Computed values

We ran DFT (PBEsol) on Y2Fe3Si [P63/mmc] and found that its lowest optical phonon at the zone centre (negative if imaginary) is 95.72 cm⁻¹. When CdPb2Se3 [P-3m1] is calculated with DFT (PBEsol), the lowest optical phonon at the zone centre (negative if imaginary) is 50.37 cm⁻¹. When NTaV [P3m1] is calculated with PET-OMat-S (machine-learned potential), the lowest optical phonon at the zone centre (negative if imaginary) is 127.5 cm⁻¹. When Al3Co4Fe [P4/mmm] is calculated with PET-OMat-S (machine-learned potential), the lowest optical phonon at the zone centre (negative if imaginary) is 121.9 cm⁻¹. We ran DFT (PBEsol) on AlCa2F8 [C2/m] and found that its lowest optical phonon at the zone centre (negative if imaginary) is 99.90 cm⁻¹. When Pt5Ni4 [I4/mmm] is calculated with PET-OMat-S (machine-learned potential), the lowest optical phonon at the zone centre (negative if imaginary) is 77.84 cm⁻¹. When Sb2STe2 [R-3m] is calculated with rVV10, the lowest optical phonon at the zone centre (negative if imaginary) is 40.49 cm⁻¹. We ran DFT (PBEsol) on AsSbSnZn [Cc] and found that its lowest optical phonon at the zone centre (negative if imaginary) is 49.28 cm⁻¹. We ran MACE-MPA-0 (machine-learned potential) on ScZnIn [P63mc] and found that its lowest optical phonon at the zone centre (negative if imaginary) is 80.07 cm⁻¹. When CuGe2La2Ni [P-6m2] is calculated with SevenNet-l3i5 (machine-learned potential), the lowest optical phonon at the zone centre (negative if imaginary) is 54.91 cm⁻¹. We ran DFT (PBEsol) on Al3CoCuNi [P4mm] and found that its lowest optical phonon at the zone centre (negative if imaginary) is 134.4 cm⁻¹. We ran PET-OMat-S (machine-learned potential) on AuCo2Sc4 [R-3m] and found that its lowest optical phonon at the zone centre (negative if imaginary) is 102.0 cm⁻¹.